Computed values

With rev-vdW-DF2, we obtain for solid Ca(hmds)2(tmeda) (hypothetical molecular crystal isostructural with its strontium counterpart, space group C2/c, 2 formula units per primitive cell) a mean r(Ca–N) of 2.451 Å, a shortest intermolecular H···H distance of 2.18 Å, a shortest intermolecular C···H distance of 2.97 Å and a shortest intermolecular C···C distance of 3.79 Å.